DFT results

r2SCAN+rVV10//rev-vdW-DF2 run on H atom transfer from adsorbed CCHCHCHC to the Si-terminated Mo5Si3(110) surface, leaving CCHCHCC* (remark: the same calculation in rev-vdW-DF2 missed its lab check; the barrier may be too low, as DFT didn't follow the whole path; a much lower path may exist) finished: Ea from the adsorbed reactant = 1.65 eV
rev-vdW-DF2 run on the reaction cyclo[C(CH2CH3)CH2CH2CHCH]* → EtCpH* + H* on Ir(100), EtCpH: 1-ethylcyclopentadiene (remark: this method missed its lab check) finished: Ea from the adsorbed reactant = 0.09 eV
r2SCAN+rVV10//rev-vdW-DF2 run on *HCHO → *HCO + *H on PF3*-precovered Rh(111), 3.0 PF3* nm⁻², A = 1.01 nm² (remark: the same calculation in rev-vdW-DF2 missed its lab check on clean surfaces' barriers; the slab's lower magnetic state isn't used) finished: Ea from the adsorbed reactant = 0.11 eV, activation energy of the reverse reaction from the separately adsorbed products = 0.67 eV, change in transition-state energy from the clean surface, with both energies relative to the gas = -0.02 eV
RPBE//rev-vdW-DF2 run on elementary step cyclo[CCHCHCHCHCH]* → cyclo[CCCHCHCHCH]* + H* on the Pt(111) surface finished: Ea from the adsorbed reactant = 0.32 eV